Simulation summary

formula, space group, functional, remark, formation energy from the elements [eV atom⁻¹]
K2TeCl4Br2, I4/mmm, r2SCAN meta-GGA, -, -1.37
Mo2VSe2Te4, P3m1, DFT-LDA, doubtful: it includes the strain energy of another functional's geometry, -0.40
BaSrPb2Te4, P2/m, r2SCAN meta-GGA, -, -1.26
Rb3SbBr6, Fm-3m, revTPSS, -, -1.39
AsPTe2S4, P1, GGA-PBEsol, -, -0.02
CaAgAuGeS4, C2, AM05, doubtful: it includes the strain energy of another functional's geometry, -0.62
LaYO3, Imma, TPSS, doubtful: it includes the strain energy of another functional's geometry, -3.51
Fe7Pb, I4/mmm, SCAN, doubtful: it includes the strain energy of another functional's geometry, 0.15
InSb4S7, P-3m1, HSE06 hybrid DFT, doubtful: it includes the strain energy of another functional's geometry, -0.17
Cu6SnTeS8, F-43m, MACE-MPA-0 (machine-learned potential), -, -0.09
Co2NiCu2Al5, Cm, r2SCAN+rVV10, -, -0.34
Cu2MgSnS2Se2, C2, r2SCAN meta-GGA, -, -0.68
TaMo, C2/m, r2SCAN+SOC, -, -0.17
KGaOTe, Pmm2, r2SCAN+D4, doubtful: it includes the strain energy of another functional's geometry, -1.14
ZnTlN3O6, R3, vdW-DF-cx, doubtful: it includes the strain energy of another functional's geometry, -0.64
Nb4CdGaC2, P-6m2, PET-MAD-S 1.6 (machine-learned potential), -, -0.52